Computed values

Q: What does PET-MAD-S 1.6 (machine-learned potential) give for Rh$_8$Cu (I4/mmm)?
A: The volume is 13.6 Å³ per atom.